{"formula": "NiCl2(10-14)", "case": "top Ni atom (originally bonded to 5 Cl) carrying 2 tfac (the surface has 2 Cl fewer; tfac = trifluoroacetylacetonate), 1.44 nm² cell", "xc": "r²SCAN+rVV10", "Bader charge of the Ni atom [e]": 1.25, "overall QTAIM (Bader) charge of the ligands [e]": -1.33, "outward shift of the Ni atom [angstrom]": 0.44, "smallest bond length linking the nickel atom to the surface [angstrom]": 2.39, "number of bonds anchoring the nickel atom to the surface that remain": 3}